Simulation summary

r²SCAN+rVV10//rev-vdW-DF2 predicts that the SiH3SiHSiH3* fragmentation step giving SiH3SiH* + SiH3* on a NiSi(111) slab with an Ni/Si mixed termination (remark: not checked against measurements) has a ΔrE for separately adsorbed species of -0.66 eV.
r²SCAN+rVV10 gives the etch step *PtO + *O → PtO2(g) (the Pt is an adatom, and takes O from the terrace) on (111) surface of platinum carrying 8.4 O per nm² on the terrace (1.07 nm^2 surface supercell) (remark: not checked against measurements) an energy of reaction with the products at infinite separation of 1.02 eV, an energy of reaction to the adsorbed products, desorption energy not included of -0.97 eV and an energy to desorb the gaseous product of 1.99 eV.
optB88-vdW//rev-vdW-DF2 predicts that the surface reaction CCHCHO* + O* ⟶ CCHCO* + OH* on the Ir(111) slab (remark: not checked against measurements) has a ΔrE for separately adsorbed species of 0.22 eV.
rev-vdW-DF2 gives SiHOCH(CH3)2* dissociation into SiOCH(CH3)2* and H* on the Si-terminated C49-TiSi2(021) surface (a < c < b) (remark: not checked against measurements; the surface itself rearranges) a ΔrE for separately adsorbed species of -0.59 eV.
r²SCAN+rVV10//rev-vdW-DF2 gives the reaction Co(CH3NC(CH3)NCH2)* → Co* + CH3NC(CH3)NCH2* on Al/Co-terminated CoAl(110) (remark: this method puts whole depositions too far uphill; the energy of spin polarization is rev-vdW-DF2's; the program warned about an electronic state; the slab's lower magnetic state isn't used) a ΔrE for separately adsorbed species of 0.30 eV.
optB88-vdW//rev-vdW-DF2 predicts that the reaction Si2* → 2 Si* on Al/Ir-terminated IrAl(110) (remark: not checked against measurements) has a ΔrE for separately adsorbed species of -0.77 eV.
optB88-vdW//r²SCAN+rVV10 predicts that the reaction [C2F3O2]* + HfCp(NMe2)3 → NMe2* + [C2F3O2]Hf(C5H5)(NMe2)2 (HfCp(NMe2)3 = (cyclopentadienyl)tris(dimethylamido)hafnium) at a full inhibitor layer of CF3COOH (bound by CF3COOH + NH2* → C2O2F3* + NH3; 3.4 per nm²), less one molecule per cell, on a-Si3N4 surface bearing 4.3 NH2 groups and 4.3 NH groups per nm² (simulation cell cross-section 1.16 nm²) (remark: not checked against measurements; its edge-sharing tetrahedra may be unusually reactive; one patch of a glass that a learned potential made; the slab has a lower form) has an energy change of reaction from isolated reactants to adsorbed products of -1.68 eV and a reaction energy between isolated reactants and isolated products of -0.62 eV.
rev-vdW-DF2 gives conversion of the ring substituent C(CH)(CH2) to C(C)(CH2) in adsorbed cyclo[C(C(CH)(CH2))CCHC(CH2)CHCH] by O*, with formation of OH*, on Ru(10-15) (remark: not checked against measurements) a ΔrE for separately adsorbed species of 0.19 eV.